{"formula": "MgO", "case": "Ti–Na complex (Ti_Mg–Na_Mg), charge 0, spin 1/2, about Cs symmetry, nucleus: O with 4 Mg at 2.02 to 2.15 Å, 1 Ti at 2.05 Å and 1 Na at 2.23 Å, 2.05 Å from the atom with the most spin", "xc": "HSE06 hybrid DFT", "principal ¹⁷O hyperfine value (smallest in size) [MHz]": 4.99, "principal ¹⁷O hyperfine value (middle in size) [MHz]": 5.95, "principal ¹⁷O hyperfine value (largest in size) [MHz]": -6.71, "core-polarization part of the isotropic ¹⁷O hyperfine coupling [MHz]": 1.68}
{"formula": "missing indium atom near the interface of In0.5Ga0.5As coherently grown on InP(001)", "case": "5.1 Å into the In0.5Ga0.5As from interface 1, at a site bonded to 4 As, Fermi level at the VBM of In0.5Ga0.5As, against tetragonal In", "xc": "HSE06 hybrid DFT", "remark": "one site in one model; the defect moves or rebonds away from this site; a hybrid's energy for a metal is a doubtful reference; not checked against measurements", "formation energy (charge +3) [eV]": 2.79, "formation energy (charge +2) [eV]": 3.07, "formation energy (charge 0) [eV]": 3.64}
{"formula": "gaseous Ti(tBu)(OMe)3", "case": "name: (tert-butyl)trimethoxotitanium", "xc": "ωB97X-D3(BJ)", "Hirshfeld charge on the Ti atom [e]": 0.58, "Hirshfeld charge on the tert-butyl ligand [e]": -0.09, "Hirshfeld charge on each methoxo ligand [e]": -0.16}
{"formula": "vapor-phase ligand metathesis of WH(O)Cl3 with AlH3 giving WH2(O)Cl2 and AlH2Cl", "xc": "transition-state theory with Eckart tunneling on ωB97M-V//ωB97X-D3(BJ) (ωB97X-V for some structures)", "remark": "not checked against measurements; overstated, as the saddle lies below the reactants", "log10 of the rate constant in cm³ molecule⁻¹ s⁻¹ (100 °C, high-pressure limit)": -11.6, "log10 of the rate constant in cm³ molecule⁻¹ s⁻¹ (200 °C, high-pressure limit)": -11.8, "log10 of the rate constant in cm³ molecule⁻¹ s⁻¹ (300 °C, high-pressure limit)": -12.0, "log10 of the rate constant in cm³ molecule⁻¹ s⁻¹ (400 °C, high-pressure limit)": -12.0}
{"formula": "zinc-blende GaP", "sg": "F-43m", "case": "interstitial Al, charge +1, no free-carrier scattering", "xc": "r²SCAN + T-matrix and Boltzmann transport", "remark": "this method missed its lab check on dopants that give free carriers; the defect's scattering is probably a little low; may not be converged in the phonon mesh", "threshold defect concentration (lowering the lattice thermal conductivity at 300 K by 10%) [cm⁻³]": 9.7e+17, "threshold defect concentration (lowering the lattice thermal conductivity at 300 K by 50%) [cm⁻³]": 2.3e+19}
{"formula": "F-43m BP with [Be_B] = 2.7×10²¹ cm⁻³ (6.25% of B sites)", "case": "periodic array of neutral dopants, at the undoped r2SCAN lattice, no spin-orbit coupling", "xc": "LAK on r²SCAN geometries", "remark": "the same calculation in HSE06 missed its lab check", "calculated change in the band gap on doping (between the host-like band edges) [eV]": -0.102}
{"formula": "elementary step (CH3)2NNH2* → N(CH3)2* + NH2* over Ir(111) at an (EtCp) precoverage of 1.9 per nm²", "case": "1.61 nm² cell", "xc": "harmonic transition-state theory on optB88-vdW//rev-vdW-DF2", "remark": "the same calculation in rev-vdW-DF2 missed its lab check on clean surfaces' barriers; any barrier to entering the layer is left out; may be too fast, as any rise to the separated fragments isn't counted", "log10 of the reaction probability per collision from the gas (300 °C, if the layer doesn't block it)": 0.0}
{"formula": "wurtzite AlN", "sg": "P63mc", "case": "Re on Al's site, charge -1, spin 5/2, about C3v symmetry, nucleus: N with 3 Al at 1.84 to 1.85 Å and 1 Re at 2.15 Å, 2.15 Å from the atom with the most spin, mean of 3 alike", "xc": "HSE06 hybrid DFT", "principal ¹⁴N hyperfine value (smallest in size) [MHz]": 1.72, "principal ¹⁴N hyperfine value (middle in size) [MHz]": 2.25, "principal ¹⁴N hyperfine value (largest in size) [MHz]": 2.37, "core-polarization part of the isotropic ¹⁴N hyperfine coupling [MHz]": -1.27}
{"formula": "otherwise clean Ge(111)-2×2 with adatoms", "case": "reaction Br* + H* → HBr(g) (recombinative desorption) at an adatom and the nearest rest atom (Ge-Br and Sn-H), 1.66 nm² cell", "xc": "RPBE//r²SCAN+rVV10", "remark": "not checked against measurements", "reaction energy (to the separated products) [eV]": 0.72, "reaction energy (to the adsorbed products, before desorption) [eV]": 0.71, "desorption energy of the gaseous product [eV]": 0.01}
{"formula": "cleavage of one Al–I bond of Al(acac)I2* to yield Al(acac)I* and I* on the Al/Ir-terminated (110) surface of IrAl", "case": "acac: acetylacetonate", "xc": "harmonic transition-state theory on optB88-vdW//rev-vdW-DF2", "remark": "the same calculation in rev-vdW-DF2 missed its lab check on barriers", "log10 of the forward rate constant in s⁻¹ (200 °C)": 11.3, "log10 of the forward rate constant in s⁻¹ (300 °C)": 11.5, "log10 of the forward rate constant in s⁻¹ (400 °C)": 11.7, "log10 of the backward rate constant in s⁻¹ (300 °C, per site at unit coverages)": 4.9, "log10 of the reaction probability per collision from the gas (300 °C)": 0.0}
{"formula": "wurtzite GaN", "sg": "P63mc", "case": "Ca on Ga's site next to interstitial F, charge -1, C1 symmetry, local vibrational mode: the 5th highest of 9, mostly of atoms other than the defect's F, in a phonon gap", "xc": "r2SCAN meta-GGA", "remark": "its lab check passed, but had no case like this", "isotope shift of the harmonic wavenumber (¹⁵N in place of ¹⁴N at an N 2.36 Å from the defect's F) [cm-1]": -9.7}
{"formula": "single bismuth atom on the (0001) face of ruthenium", "xc": "transition-state theory on RPBE with r²SCAN+rVV10's prefactor", "remark": "the same calculation in r2SCAN+rVV10 missed its lab check on barriers", "rate per path of hopping in the easiest direction (25 °C) [s⁻¹]": 2.7e+10}
{"formula": "α-cristobalite SiO2(101) surface with 4.9 single silanol groups/nm²", "case": "reaction Ga-O-H* + InMe3 → Ga-O-InMe2* + CH4 (next cycle's ligand exchange; following O-H* + GaMe3 → O-GaMe2* + CH4 and then O-GaMe2* + H2O → O-GaMe(OH)* + CH4 and then O-GaMe(OH)* + H2O → O-Ga(OH)2* + CH4; the grafted Ga is bonded to one O and one OH of the surface), 1.63 nm² cell", "xc": "transition-state theory on HSE06-D3(BJ)//r²SCAN+rVV10", "remark": "r2SCAN+rVV10 missed its lab check on barriers; the reference surface relaxed to a lower form; the starting fragment isn't quite the equation's", "log10 of the rate constant of crossing the barrier in s⁻¹ (from the adsorbed state, 100 °C)": 7.9, "log10 of the rate constant of crossing the barrier in s⁻¹ (from the adsorbed state, 200 °C)": 9.0, "log10 of the rate constant of crossing the barrier in s⁻¹ (from the adsorbed state, 300 °C)": 9.7, "log10 of the rate constant of crossing the barrier in s⁻¹ (from the adsorbed state, 400 °C)": 10.1}
{"formula": "α-PbO2-type (TiO2)_12 cell with Zn occupying 4 and Ta occupying 8 of the Ti positions", "case": "lowest arrangement found, stress-free, space group P-1", "xc": "HSE06 on r²SCAN+rVV10 geometries", "remark": "not checked against measurements; the α-PbO2-type cell's phonons weren't tested", "calculated band gap [eV]": 4.66}
{"formula": "amorphous mixed oxide of indium, gallium and zinc in the atomic proportions 10:1:1", "case": "O atom (bonded to 4 In at 2.14 to 2.50 Å), defect-free, quenched sample 5", "xc": "LAK on r²SCAN geometries", "remark": "such values missed their lab check; a learned potential made the glass", "quadrupole coupling C_Q of ¹⁷O [MHz]": 3.70}
{"formula": "Nb on W's site beside C on S's site in free-standing monolayer 2H-WS2", "xc": "r²SCAN+rVV10", "remark": "such values missed their lab check", "transition level above valence band (+1/0) [eV]": -0.20, "transition level below conduction band (+1/0) [eV]": 2.18, "transition level relative to the vacuum level (+1/0) [eV]": -6.16, "transition level above valence band (0/-1) [eV]": 0.69, "transition level below conduction band (0/-1) [eV]": 1.29, "transition level relative to the vacuum level (0/-1) [eV]": -5.27}
{"formula": "bare Ta(110)", "case": "surface Ta atom (bonded to H and 10 Ta, and to 2 C of the adsorbate; 0.1 Å above the adsorbate-free surface's top heavy atom; one of 2 alike) beside reacted GaEt3 (split into C2H5Ga (on Ta), C2H5 (on Ta), C2H4 (on Ta) and H (on Ta)), coverage 0.81 per nm²", "xc": "r²SCAN ΔSCF on r²SCAN+rVV10 geometries", "remark": "its lab check passed, but had no case like this; other products may be lower", "core-level Ta 4f7/2 binding energy (from the Fermi level, calibrated to one measured line) [eV]": 22.04, "core-level Ta 4f7/2 binding-energy shift (relative to the substrate's own line) [eV]": 0.48, "initial-state part of the Ta 4f7/2 shift (relative to the substrate's own line) [eV]": 0.51, "final-state (screening) part of the Ta 4f7/2 shift (relative to the substrate's own line) [eV]": -0.03}
{"formula": "bare GaAs(110) surface", "case": "surface As atom (bonded to 3 Ga, and to Ti of the adsorbate; 0.3 Å below the adsorbate-free surface's top heavy atom) beside the adsorbed product of the step TiCl4 → TiCl3* + Cl*, coverage 0.74 per nm²", "xc": "r²SCAN ΔSCF on r²SCAN+rVV10 geometries", "remark": "its lab check passed, but had no case like this; its calibration, in a metal, may not carry over; the product may have lower forms", "core-level As 3d5/2 binding energy (from the vacuum level of the adsorbate-free surface, calibrated to one measured line) [eV]": 45.94}
{"formula": "cluster of 5 silver atoms on hydroxylated monoclinic HfO2(-111) with 2.3 terminal OH per nm² and 2.3 bridging OH per nm²", "case": "lowest form found, unreacted with the surface", "xc": "DFT (PBEsol)", "remark": "the same calculation in r2SCAN+rVV10 missed its lab check", "binding energy per atom against isolated adatoms (positive if bound) [eV]": 1.19, "energy to detach one atom as an isolated adatom [eV]": 1.20, "energy per atom relative to the bulk metal [eV]": 1.26, "binding energy per atom against free atoms (positive if bound) [eV]": 1.83, "energy to split into adsorbed clusters of 3 and 2 atoms [eV]": 1.04}
{"formula": "single oxygen atom on the (0001) face of hafnium", "xc": "transition-state theory on PBEsol", "remark": "the same calculation in r2SCAN+rVV10 missed its lab check on barriers", "rate per path of hopping in the easiest direction (25 °C) [s⁻¹]": 0.044, "rate per path of hopping in the easiest direction (100 °C) [s⁻¹]": 32, "rate per path of hopping in the easiest direction (250 °C) [s⁻¹]": 61000, "rate per path of hopping in the easiest direction (400 °C) [s⁻¹]": 4e+06}
{"formula": "the gas-phase protolysis Ta(N(CH3)2)5 + N2H4 → Ta(N(CH3)2)4(NH2NH) + HN(CH3)2", "xc": "transition-state theory with Eckart tunneling on ωB97M-V//ωB97X-D3(BJ)", "remark": "this method missed its lab check on rates", "log10 of the rate constant in cm³ molecule⁻¹ s⁻¹ (100 °C, high-pressure limit)": -18.4, "log10 of the rate constant in cm³ molecule⁻¹ s⁻¹ (200 °C, high-pressure limit)": -17.8, "log10 of the rate constant in cm³ molecule⁻¹ s⁻¹ (300 °C, high-pressure limit)": -17.4, "log10 of the rate constant in cm³ molecule⁻¹ s⁻¹ (400 °C, high-pressure limit)": -17.0}
{"formula": "SiH2Cl2* → SiHCl2* + H* on Si-terminated IrSi(011) (b < a < c) with 10.2 F nm⁻² preadsorbed", "case": "1.57 nm² cell", "xc": "rev-vdW-DF2", "remark": "this method missed its lab check on clean surfaces' barriers; the layer has a lower arrangement that the search missed; the surface itself rearranges; counts from the reactant's rearranged layer; the search may have missed a lower arrangement of the layer; may include a further rebuilding of the surface", "energy of the transition state relative to the gas-phase reactant [eV]": 0.34}
{"formula": "tetragonal rutile SnO2", "case": "vacancy–Ga complex (v_O–Ga_Sn), charge +2, spin 1/2, about Cs symmetry, nucleus: Ga with 5 O at 1.84 to 2.19 Å, part of the defect, 2.19 Å from the atom with the most spin", "xc": "HSE06 hybrid DFT", "remark": "the isotropic part lacks core polarization", "principal ⁶⁹Ga hyperfine value (smallest in size) [MHz]": -27.0, "principal ⁶⁹Ga hyperfine value (middle in size) [MHz]": -28.8, "principal ⁶⁹Ga hyperfine value (largest in size) [MHz]": -31.1}
{"formula": "cubic Y2O3", "sg": "#206", "case": "Sb substituting for Y (Sb_Y), on the Y site with 6 O neighbours at a mean 2.28 Å, net spin 1 μB at charge +1 and 0 μB at charge 0", "xc": "HSE06 hybrid DFT", "remark": "one charge is never the lowest (negative U); the host also self-traps holes; such energies were too low in their lab check", "vertical emission energy if radiative (hole capture at charge 0) [eV]": 1.27, "vertical photoionization energy (hole release from charge +1) [eV]": 4.06}
{"formula": "an As dangling bond (backed by two Ga and one As) near the interface of Al2O3 on As-terminated GaAs(001)", "case": "1.2 Å into the GaAs from interface 1, the upper As-terminated (001) face of GaAs against Al2O3, total charge 0, reaction: As-H → bare As + H in a nearby bond", "xc": "HSE06 hybrid DFT", "remark": "one path at one site in one model; the bonds that change differ from those named; an end point may not be fully relaxed; more than one step, with one saddle converged; the path dips below its end; the products have a lower arrangement; not checked against measurements", "reverse barrier [eV]": 0.68}
{"formula": "bare Cu(100) surface", "case": "F atom (bonded to 2 Cu of the surface) of adsorbed atomic F, coverage 0.99 per nm²", "xc": "RPBE ΔSCF on r²SCAN+rVV10 geometries", "remark": "not checked against measurements", "core-level F 1s binding-energy shift (relative to F bonded to H in gaseous HF, after adding the adsorbate-free surface's work function) [eV]": -7.11}
{"formula": "magnesium-doped wurtzite ZnS (4.17% of cation sites)", "case": "stress-free, one quasi-random Zn46Mg2S48 cell", "xc": "r2SCAN meta-GGA", "remark": "not checked against measurements", "static permittivity perpendicular to c (at fixed strain)": 8.16, "static permittivity along c (at fixed strain)": 8.67, "optical permittivity perpendicular to c": 5.27, "optical permittivity along c": 5.38}
{"formula": "reaction Al(CH3)2(Cp)* → Al(CH3)2* + (Cp)* on Al/Co-terminated CoAl(110)", "xc": "optB88-vdW//rev-vdW-DF2", "remark": "the same calculation in rev-vdW-DF2 missed its lab check; an adsorbate's ring lies on the surface, and has nearly left its metal; a lower path, on which other bonds change too, may exist; further bonds break past the saddle", "activation barrier from the adsorbed reactant [eV]": 0.18}
{"formula": "C", "sg": "Fd-3m", "case": "Si on C's site next to interstitial C, charge +1, spin 1/2, about Cs symmetry, nucleus: C with 3 C at 1.30 to 1.40 Å, part of the defect, 1.3 Å from the atom with the most spin", "xc": "r²SCAN on HSE06 geometries", "net spin on the atom (in its Voronoi cell) [electrons]": 0.002}
{"formula": "polar orthorhombic (Pca21) ZrO2 with Ga on 6.25% of the cation sites and compensating vacancies on 1.56% of the O sites", "case": "(001) film at +2% biaxial strain, one quasi-random Zr30Ga2O63 cell, uniform polarization reversal with oxygen crossing the cation planes, through Pbcm", "xc": "r2SCAN meta-GGA", "remark": "not checked against measurements", "switching barrier [meV per formula unit]": 169.9, "energy of the reversed state relative to the start, with the dopants left in place [meV per formula unit]": 8.0, "spontaneous polarization (half the charge switched along c) [μC/cm²]": 76.9}
{"formula": "the reaction ZrCpCl3* + AlH2* → ZrCpCl2* + AlH2Cl* on Al-terminated D023-ZrAl3(110)", "xc": "r²SCAN+rVV10//rev-vdW-DF2", "remark": "the same calculation in rev-vdW-DF2 missed its lab check; the barrier may be too low, as DFT didn't follow the whole path", "activation barrier from the separately adsorbed reactants [eV]": 0.30}
{"formula": "ordinary Si–Si bond with additional O in the vicinity of the interface of SiO2 with (001) silicon (model 2)", "case": "1.9 Å into the Si from interface 1", "xc": "HISS", "remark": "one site in one model; not checked against measurements", "passivation reaction energy (negative if exothermic) exchanging atoms with O2 molecules (Fermi level at mid-gap of Si) [eV]": -4.90, "passivation reaction energy (negative if exothermic) from H2O, releasing H2 (Fermi level at mid-gap of Si) [eV]": -2.14}